Computed values

Within r²SCAN, a free-standing (100) nanofilm (thickness 1.16 nm) of cubic Ir [Fm-3m] (6 atomic layers thick, top surface covered by an ordered fluorine overlayer at 6.7 atoms nm⁻², T = 300 K, current ∥ [011]) (remark: not checked against measurements) is found to have a ballistic conductance per width (Fermi level shifted by -0.2 eV) of 20.2 G₀/nm, a ballistic conductance per width (Fermi level shifted by -0.1 eV) of 18.2 G₀/nm, a ballistic conductance per width (Fermi level shifted by +0.1 eV) of 17.5 G₀/nm and a ballistic conductance per width (Fermi level shifted by +0.2 eV) of 16.7 G₀/nm.
Within r²SCAN, an O atom (bonded to 2 In, 1 Ga and 1 Zn; 3.50 Å from the defect) at interstitial H (charge -1; as a hydroxyl; nearest metals Zn at 2.3 Å, Ga at 2.4 Å, Zn at 2.7 Å, In at 2.8 Å and Ga at 2.8 Å) in a-InGaZnO (In:Ga:Zn = 3:1:2) (remark: not checked against measurements; a learned potential made the glass; it may ionize in a larger cell; metals trap two of the electrons, and in HSE06 such forms are almost never as stable as charge +1; includes a lasting rearrangement of the glass; without the cell's charged background, about 0.2 eV higher per unit of positive charge; with the core hole its sign may differ) is found to have an initial-state O 1s binding-energy shift (relative to its element's mean in the defect-free film) of -0.01 eV and an initial-state O 1s binding-energy shift (relative to the same atom without the defect) of 0.02 eV.
An N atom (bonded to 2 H and N, and to Al of the surface) of intact adsorbed N2H4 on bare α-Al2O3(0001) (coverage 0.73 per nm²) was studied in PBEsol ΔSCF on r²SCAN+rVV10 geometries, where its core-level N 1s binding energy (from the vacuum level of the adsorbate-free surface, calibrated to one measured line) equals 407.19 eV.
Within binary-encounter-Bethe (BEB) theory on Hartree-Fock orbitals with an ωB97M-V threshold, gaseous InMe2(SiH3) (name: dimethyl(silyl)indium) (remark: not checked against measurements) is found to have a peak total electron-impact ionization cross section of 14.7 Å² and an electron energy at the peak of the ionization cross section of 68 eV.
the reaction IrH(PF3)4(g) + 5 Al(CH3)3(g) + 13 H2(g) → IrAl(s) + 4 AlF3(g) + 15 CH4(g) + 4 PH3(g) was studied in ωB97M(2) with measured sublimation enthalpies and rev-vdW-DF2's formation energy of the solid (remark: the same calculation in ωB97M-V missed its lab check), where its reaction enthalpy at 298 K equals -17.06 eV.
Within r²SCAN+rVV10//rev-vdW-DF2, CH3Cl adsorbed on Ni(111) (remark: the same calculation in rev-vdW-DF2 missed its lab check on binding energies) is found to have a harmonic free energy of adsorption at 10 Pa (200 °C) of 0.48 eV, a harmonic free energy of adsorption at 10 Pa (300 °C) of 0.69 eV and a harmonic free energy of adsorption at 10 Pa (400 °C) of 0.90 eV.
B at a vacancy trap on the Al sublattice of cubic CoAl [Pm-3m] (B coordinated by 8 Co and 6 Al, vacancy formation energy included, B from B2H6 releasing H2, removed Al referenced to elemental Al) was studied in PBEsol on rescaled r²SCAN geometries (remark: not checked against measurements; run without spin, though r2SCAN would give the crystal moments), where its solution energy (without zero-point energy) equals 1.97 eV and its solution energy (with zero-point energy from r2SCAN) equals 1.57 eV.
Within r²SCAN+rVV10, adsorbed HfCl4 on bare Pd(111) (molecular adsorbate, areal density 0.95 nm⁻²) (remark: this method missed its lab check) is found to have an adsorption energy (negative if bound) of -2.24 eV.
Within a collision-limit estimate on PBE0-D3(BJ), the gas-phase reaction SbMe2(NEt2) → SbMe2 + NEt2 (remark: not checked against measurements) is found to have a log10 of an upper bound on the high-pressure rate constant in s⁻¹ (200 °C) of -3.1, a log10 of an upper bound on the high-pressure rate constant in s⁻¹ (300 °C) of 0.8 and a log10 of an upper bound on the high-pressure rate constant in s⁻¹ (400 °C) of 3.5.
An ordered alloy with Be on 1 of 8 Ga sites in GaN [P63mc] (wurtzite structure, neutral Ga7BeN8 cell of symmetry P3m1, in tension along [0001], other stresses relaxed) was studied in RPBE (remark: not checked against measurements; earlier instabilities weren't tested; the crystal gives way abruptly), where its ideal tensile strength (first peak of the true stress) equals 20.4 GPa and its engineering tensile strain at the peak stress equals 8.4 %.
NH2/Si(100)-(2×1)-H (one H bonded to each dimer atom) (molecular adsorbate, areal density 0.85 nm⁻²) was studied in ωB97M-V//r²SCAN+rVV10 (remark: not checked against measurements; at best metastable, as a reacted form is lower in r2SCAN+rVV10; a bond of the surface opens), where its adsorption energy (negative if bound) equals -1.76 eV.
Within r²SCAN+rVV10 on rescaled r²SCAN geometries, interstitial B in TaC [Fm-3m] (under 1 bar each of B2H6 and H2, if no compound forms) (remark: not checked against measurements) is found to have a log10 of the solubility in B atoms per host atom (100 °C) of -46.3, a log10 of the solubility in B atoms per host atom (400 °C) of -23.2 and a log10 of the solubility in B atoms per host atom (800 °C) of -12.4.
solid Zr(C7H13N2)2(NEt2)2 (C7H13N2 has SMILES CN=C(C)C=C(C)[N-]C) (molecular solid, P21/c, 4 f.u. per primitive cell) was studied in rev-vdW-DF2, where its density equals 1.271 g/cm³ and its lattice constant along the unique axis equals 14.228 Å.
The reaction O-H* + Hf(MeCp)2Me(OMe) → O-Hf(MeCp)2(OMe)* + CH4 (Hf(MeCp)2Me(OMe) = methoxo(methyl)bis(methylcyclopentadienyl)hafnium) at a full inhibitor layer of bis(dimethylamino)dimethylsilane (bound by SiMe2(NMe2)2 + H* → SiC4H12N* + C2H7N; 2.1 per nm²) on amorphous SiO2 surface bearing 4.1 OH groups per nm² (in-plane cell area 1.45 nm², pressure of the gas 10 Pa) was studied in transition-state theory on r²SCAN+rVV10 (remark: not checked against measurements; one patch of a glass that a learned potential made; the slab has a lower form; with estimated vibrations), where its Arrhenius activation energy of the reaction from the adsorbed state (250 °C) equals 1.47 eV, its log10 of the prefactor of the reaction from the adsorbed state in s⁻¹ (250 °C) equals 12.8, its log10 of the rate constant of the reaction from the adsorbed state in s⁻¹ (250 °C) equals -1.4, its log10 of the reverse rate constant in s⁻¹ (250 °C) equals 6.0 and its log10 of the reaction probability per collision (250 °C) equals -12.5.
Within LAK on r²SCAN geometries, a Ga atom (bonded to 4 O; 3.73 Å from the defect) at interstitial H (charge +1; as a hydroxyl; nearest metals Zn at 2.6 Å, In at 2.6 Å, In at 2.7 Å, Ga at 3.3 Å and Ga at 3.6 Å) in amorphous InGaZnO4 of low density (4.75 g/cm³) (remark: such values missed their lab check; a learned potential made the glass; includes a lasting rearrangement of the glass; the sign means little, as η is near 1) is found to have a quadrupole coupling C_Q of ⁷¹Ga of 6.4 MHz.
oxygen atom replacing chlorine in a free-standing BiOCl monolayer was studied in dielectric-dependent range-separated hybrid r²SCAN (remark: a charge is only barely stable), where its most stable charge with Fermi level in mid gap equals -1 e, its highest stable charge equals 2 e and its lowest stable charge equals -1 e.
Within r²SCAN+rVV10, perovskite-type SrTiO3 in which barium replaces 4 of the strontium atoms in 8 formula units (one quasi-random cell, (001) film at -1% biaxial strain, space group P42mc) (remark: not checked against measurements; for one orientation of the dopants) is found to have a mean bond length of Sr of 2.753 Å, a shortest bond of Sr of 2.682 Å, an effective coordination number of Sr of 11.7, a largest displacement of Sr from its ideal site of 0.12 Å, a mean bond length of Ba of 2.809 Å and a shortest bond of Ba of 2.744 Å.
Zr on In's site in zinc-blende InP [F-43m] (charge +1, no free-carrier scattering, 1e20 defects/cm³) was studied in HSE06 (partly with r²SCAN force constants) + T-matrix and Boltzmann transport (remark: the same calculation in r2SCAN missed its lab check on dopants that give free carriers; the defect's scattering is probably a little low), where its mean phonon-defect scattering rate from the force-constant change alone (0.5 THz) equals 0.059 ns⁻¹, its mean phonon-defect scattering rate from the force-constant change alone (1 THz) equals 1.4 ns⁻¹, its mean phonon-defect scattering rate from the force-constant change alone (1.5 THz) equals 11 ns⁻¹, its mean phonon-defect scattering rate from the force-constant change alone (2 THz) equals 31 ns⁻¹ and its mean phonon-defect scattering rate from the force-constant change alone (3 THz) equals 15 ns⁻¹.
The band of the O-H stretch of OH bonded to Ta (3 modes per cell) on amorphous Ta2O5 slab bearing 4.7 OH per square nanometer of surface (1.3 nm² surface cell) was studied in PBEsol (remark: one small patch, and a learned potential made the glass), where its mean length of the stretching bonds equals 0.971 Å.
gaseous Ta(NH2)4 (name: tetraamidotantalum) was studied in ωB97X-D3(BJ), where its zero-point energy equals 2.719 eV.
Within transition-state theory on r²SCAN-D4//PBE0-D3(BJ), the gas-phase reaction Si(NCO)4 + HF → SiF(NCO)3 + HNCO (remark: not checked against measurements; the barrier from the reactants' complex may be much higher) is found to have a log10 of the rate per molecule in s⁻¹ under 100 Pa of the co-reactant (200 °C) of -7.0, a log10 of the rate per molecule in s⁻¹ under 100 Pa of the co-reactant (300 °C) of -5.4 and a log10 of the rate per molecule in s⁻¹ under 100 Pa of the co-reactant (400 °C) of -4.2.
the gas-phase dissociative electron attachment e⁻ + Si(vinyl)F3 → SiF3⁻ + C2H3 was studied in PBE0-D3(BJ)//ωB97X-D3(BJ) (remark: not checked against measurements), where its thermochemical threshold energy at 0 K equals 2.17 eV.
Within scalar-relativistic MP2, a pair of neutral Ar and Re atoms in vacuum (head-on approach along the lowest potential curve found, at the stated c.m. energy) (remark: not checked against measurements) is found to have a distance of closest approach (at 300 eV) of 0.838 Å and a distance of closest approach (at 1000 eV) of 0.602 Å.
Within HSE06 on r²SCAN+rVV10 geometries, rhombohedrally stacked 8-layer WSe2 with the layer sequence AbA BcB CaC AbA BcB CaC AbA BcB (bottom-up stacking notation, uppercase anions) (remark: not checked against measurements) is found to have a valence band maximum relative to the vacuum above (at Γ) of -5.314 eV, a share of the valence band maximum on layer 1 from the bottom of 0.00 %, a share of the valence band maximum on layer 2 from the bottom of 0.00 %, a share of the valence band maximum on layer 3 from the bottom of 0.00 %, a share of the valence band maximum on layer 4 from the bottom of 2 % and a share of the valence band maximum on layer 5 from the bottom of 11 %.
Within r²SCAN, a free-standing 2.23 nm thick (110) film of Mo [Im-3m] (10 atomic layers, 300 K, current along [001]) (remark: not checked against measurements) is found to have a ballistic conductance per width (Fermi level shifted by -0.2 eV) of 36.4 G₀/nm, a ballistic conductance per width (Fermi level shifted by -0.1 eV) of 36.3 G₀/nm, a ballistic conductance per width (Fermi level shifted by +0.1 eV) of 38.2 G₀/nm and a ballistic conductance per width (Fermi level shifted by +0.2 eV) of 40.7 G₀/nm.
anatase TiO2 with 1 Zr for Ti in 8 formula units ((101) film at +2% biaxial strain, space group P1) was studied in PBEsol (remark: not checked against measurements), where its lowest zone-center optical phonon (24-atom cell, no LO-TO splitting) equals 52 cm-1 and its highest zone-center optical phonon (24-atom cell, no LO-TO splitting) equals 811 cm-1.
Within rev-vdW-DF2, adsorbed BiCl3 on bare Cu(111) (molecular adsorbate, areal density 1.14 nm⁻²) (remark: the same calculation in r2SCAN+rVV10 missed its lab check; at best metastable, as a reacted form is lower in r2SCAN+rVV10) is found to have an adsorption energy (negative if bound) of -0.53 eV.
An added Al atom (bonded to 1 O at 1.95 Å and 8 W at 2.65 to 3.18 Å; in the electrode's outer plane) at Al on W's site (in the electrode's outer plane) in a stack of amorphous Al2O3 between W(110) electrodes with 6.2 more O per nm² was studied in LAK ΔSCF on r²SCAN geometries (remark: atoms' shifts narrowly missed their lab check; one small model of the interface; the stack has a lower, rebuilt form; includes a wider rearrangement of the stack; the shift's zero is unsure by a few tenths of an eV; the frozen core made Al's shifts 12% off in test molecules), where its core-level Al 2p binding-energy shift (relative to the mean line 3 to 5.5 Å from the metal in the amorphous Al2O3 without the defect) equals -2.76 eV.
dissociation of adsorbed HCN into CN* and H* on Si-terminated NiSi2(111) was studied in RPBE//rev-vdW-DF2 (remark: not checked against measurements), where its reaction energy (each species adsorbed separately) equals -0.26 eV.
the gas-phase dissociation Ga(Me-amd)⁻ (rearranged) → Ga + Me-amd⁻ (Me-amd: N,N'-dimethylacetamidinato) was studied in ωB97M-V//ωB97X-D3(BJ) (remark: not checked against measurements; the ion is at best metastable; a dipole-bound anion wouldn't show in this basis), where its dissociation energy at 0 K equals 1.66 eV.
An O atom (neighbours Ga at 1.83 Å (which has 3 O), Ga at 1.87 Å (4 O), Zn at 1.99 Å (4 O); 2.79 Å from the defect) at an O vacancy (charge +1; the missing O was bonded to 3 Ga; nearest metals Ga at 1.7 Å, Ga at 1.7 Å, Zn at 3.1 Å, Ga at 3.3 Å and Zn at 3.3 Å) in a-InGaZnO (In:Ga:Zn = 1:3:2) was studied in HSE06 on r²SCAN geometries (remark: a learned potential made the glass; this form is never the stable one in HSE06), where its net s spin on the atom (in its PAW sphere) equals 0.004 electrons and its net p spin on the atom (in its PAW sphere) equals 0.048 electrons.
Within RPBE//rev-vdW-DF2, the reaction TiBr4(g) + 7/2 [AlH(CH3)2]2(g) → TiAl2(s) + 4 Al(CH3)2Br(g) + AlH2(CH3)(g) + 5 CH4(g) (remark: this method missed its lab check, putting depositions too far uphill) is found to have an electronic reaction energy of -1.93 eV, a reaction free energy with each gas at 1 bar (200 °C) of -5.27 eV, a reaction free energy with each gas at 1 bar (300 °C) of -5.99 eV and a reaction free energy with each gas at 1 bar (400 °C) of -6.69 eV.